Calculated properties

Within PBEsol, the (110) surface plane of Mg4RhNi in #123 (8.8 Å film) is found to have an electron work function of 4.03 eV.
Within r²SCAN, Pd substituting for Au (next to 7 Au and 3 In) in Au7In3 in P-3c1 (1 in 42) is found to have a unit cell dimension a of 12.41 Å, a unit-cell parameter c of 8.608 Å, an average distance from the dopant site to its 10 nearest neighbors of 2.877 Å and a relative change in volume per atom of -0.230 %.
Na2TiTeO6 in R-3 was studied in LDA, where its conduction-band effective mass equals 0.60 mₑ.
Within PBEsol, Y5Ir4Ni in #123 (remark: without LO-TO splitting) is found to have a highest phonon wavenumber at q = 0 (without LO–TO splitting) of 218 cm-1.
Within vdW-DF3-opt1, a neutral potassium interstitial (K_i) in Ta2O5 (ditantalum pentoxide) in #65 (28-atom cell, from the pure elements) (remark: doubtful: it includes the strain energy of another functional's geometry) is found to have an energy of formation of -1.62 eV.
The (11-20) surface plane of B4PAs2Sb in #160 (5.1 Å film) was studied in r²SCAN+rVV10, where its electron work function equals 5.46 eV.
Within MACE-MPA-0 (machine-learned potential), Be3HgTe3S in R3m is found to have an incompressibility of 60 GPa.
Within TPSS, a tungsten dopant on a germanium site (W_Ge) in alpha-cristobalite germanium(IV) oxide (1 in 8) is found to have a net spin magnetization integrated over the cell of 1.926 μB and a highest spin moment of any atom of 1.463 μB.
Within optPBE-vdW, C substituting for N (site 1 of 2) in Y5ZrN6 in C2/m (1 in 18) is found to have a substitution energy of 2.73 eV.
Fe4RuSi7 in #38 (far pair) was studied in WC, where its density of states within about 0.4 eV of the Fermi energy equals 0.616 states/eV per atom.
A neutral Ag-on-Al antisite (site 2 of 2) in Ag2Al in P-62m (27-atom cell) was studied in HSE06 (remark: doubtful), where its density of states within about 0.4 eV of the Fermi energy equals 0.167 states/eV per atom.
Within HSE06, the neutral oxygen vacancy (V_O) (site 1 of 3) in Sc5CO5 in #12 (33-atom cell, from the pure elements) (remark: doubtful: it includes the strain energy of another functional's geometry) is found to have an energy of formation of 6.96 eV.
Neutral germanium on the tin site (Ge_Sn) in Sn2Ge3Si3 in #38 (32-atom cell, from the pure elements) was studied in r²SCAN, where its energy of formation equals -0.24 eV.
The (10-10) surface plane of LiC6 in #191 (11.2 Å film) was studied in r²SCAN+D3(BJ), where its electron work function equals 5.66 eV.
Zr6RuSn2 in #189 was studied in optB88-vdW, where its density of states within about 0.4 eV of the Fermi energy equals 1.032 states/eV per atom.
Within PBEsol, Al substituting for Mg in MgCdSeTe in I212121 (25% Al) is found to have a calculated largest Eg near the Fermi energy of 0.818 eV and a calculated E_LUMO − E_HOMO of 0.000 eV.
Within PBEsol, La substituting for Dy in DyNi4Cd in F-43m (1 in 4) (remark: not the ground state) is found to have a net spin magnetization integrated over the cell of 15.87 μB and a highest spin moment of any atom of 4.834 μB.
Within LDA, the (001) surface plane of NiCuAl in #63 (9.5 Å film) is found to have a density of states within about 0.2 eV of the Fermi energy of 0.435 states/eV per atom.
Within r²SCAN+D3(BJ)-ATM, a nitrogen dopant on an oxygen site (N_O) (4-fold site) in Ba2Sc2O5 in #8 (1 in 20) is found to have a substitution energy of 5.42 eV.
Within HSE12, the (110) surface of SrSc4Ni5 in P4/mmm (4.5 Å film) is found to have an electron work function of 2.79 eV.
Pu2O2S (plutonium(III) oxysulfide) in #164 was studied in HSE12s, where its calculated largest Eg near the Fermi energy equals 0.817 eV, its calculated E_LUMO − E_HOMO equals 0.817 eV and its highest spin moment of any atom equals 4.340 μB.
The (100) surface plane of LaIrSbO in #129 (6.3 Å film) was studied in HSE06, where its electron work function equals 3.57 eV.
Within r²SCAN, a platinum dopant on an iron site (Pt_Fe) (next to 12 Ni) in MnFe3Ni8 in #22 (1 in 9) is found to have a density of states within about 0.4 eV of the Fermi energy of 0.727 states/eV per atom, a spin polarization near EF of -59.19 %, a net spin magnetization integrated over the cell of 51.84 μB and a highest spin moment of any atom of 3.596 μB.
The (100) surface plane of Zn2Cr3O8 in #12 (4.7 Å film) was studied in r²SCAN, where its density of states within about 0.2 eV of the Fermi energy equals 0.379 states/eV per atom, its spin polarization near EF equals 100 % and its highest spin moment of any atom equals 1.959 μB.
Ga substituting for Cd in KCdCl3 in Imma (1 in 6) was studied in PBEsol, where its calculated largest Eg near the Fermi energy equals 1.695 eV and its calculated E_LUMO − E_HOMO equals 0.000 eV.
A selenium dopant on a sulfur site (Se_S) (site 2 of 2) in Y6SbP2S3 in #2 (1 in 9) was studied in r²SCAN, where its substitution energy equals 0.37 eV.
Silver at a substitutional site (Ag_Au) in face-centered cubic gold (3.7% Ag) was studied in r²SCAN, where its density of states within about 0.4 eV of the Fermi energy equals 0.278 states/eV per atom.
Within r²SCAN, RhZn2Ga in P4/mmm is found to have a density of states within about 0.4 eV of the Fermi energy of 0.374 states/eV per atom.
Neutral tin on the magnesium site (Sn_Mg) in Mg2YSnN in #123 (30-atom cell) was studied in r²SCAN, where its density of states within about 0.4 eV of the Fermi energy equals 0.118 states/eV per atom.
The (100) surface plane of SnGeSi4 in #119 (8.0 Å film, hydrogen-capped) was studied in optPBE-vdW, where its IP equals 4.67 eV.
Rh substituting for Te (6-fold site) in beta-As2Te3 in R-3m (1 in 21) was studied in HSE06+D3(BJ), where its calculated E_LUMO − E_HOMO equals 0.000 eV.
Within WC, the neutral nitrogen vacancy (V_N) (next to 3 Al and 1 Ga) in Ga2AlN2P in #156 (24-atom cell) is found to have a density of states within about 0.4 eV of the Fermi energy of 0.170 states/eV per atom.